First-principles data

Formula, Symmetry, Theory, Formation energy [eV per atom]
Hf2RhCu intermetallic, P4/mmm, PET-OMAD-S (machine-learned potential), -0.47